First-principles data

We ran PBEsol on ZnMn$_{3}$N (Pm$\bar{3}$m, cubic) and found that its formation energy per atom is -0.31 eV per atom. When Al$_{3}$Co$_{3}$Ni$_{2}$ (P4mm, tetragonal) is calculated with PBE (remark: doubtful: it includes the strain energy of another functional's geometry), the formation energy per atom is -0.21 eV per atom. We ran SCAN on Pt$_{4}$S$_{3}$Se$_{3}$Te$_{2}$ (Pm, monoclinic) (remark: doubtful: it includes the strain energy of another functional's geometry) and found that its formation energy per atom is -0.37 eV per atom. We ran PBE+D3(BJ) on W$_{2}$MoNbS$_{4}$Se$_{4}$ (P$\bar{6}$m2, hexagonal) and found that its formation energy per atom is -0.81 eV per atom.